Within G₀W₀@r²SCAN, HgGeS [Pmmn, #59] is found to have a band narrowing at EF from r2SCAN to G0W0 of -15 %, a G0W0 occupied bandwidth (r2SCAN starting point) of 9.90 eV and a quasiparticle renormalization factor Z at EF from G₀W₀ on top of r²SCAN of 0.756.

A (21-30)-oriented surface of HfTiAl [P63/mmc, #194] was studied in PBEsol, where its surface energy equals 2.07 J m⁻².